First-principles data

Calculations on Sr2TlInCl6 [R3] with GGA-PBEsol yield an elastic constant C33 of 19.45 GPa, an elastic constant C44 of 8.36 GPa, a highest zone-centre vibration of the computed cell of 227.6 cm⁻¹, a Poisson's ratio (Hill average) of 0.367, a longitudinal speed of sound in a polycrystal of 2.824 km/s and a transverse speed of sound in a polycrystal of 1.294 km/s.
With GGA-PBEsol, we obtain for Cu6Zn2N [P4/mmm] an elastic constant C33 of 160.1 GPa, an elastic constant C44 of 40.40 GPa, a Poisson's ratio (Hill average) of 0.339, a longitudinal speed of sound in a polycrystal of 5.027 km/s, a transverse speed of sound in a polycrystal of 2.481 km/s and an elastic Debye temperature of 365.2 K.
Calculations on TiSn3S6Se2 [R-3m] with GGA-PBEsol yield an elastic constant C33 of 87.31 GPa, an elastic constant C44 of 24.32 GPa, a Poisson's ratio (Hill average) of 0.254, a longitudinal speed of sound in a polycrystal of 3.983 km/s, a transverse speed of sound in a polycrystal of 2.287 km/s and an elastic Debye temperature of 265.3 K.
With HSE, we obtain for SrMgCu2Zn2 [P-3m1] an elastic constant C33 of 67.68 GPa, an elastic constant C44 of 19.87 GPa, a Poisson's ratio (Hill average) of 0.286, a longitudinal speed of sound in a polycrystal of 4.040 km/s, a transverse speed of sound in a polycrystal of 2.211 km/s and an elastic Debye temperature of 269.7 K.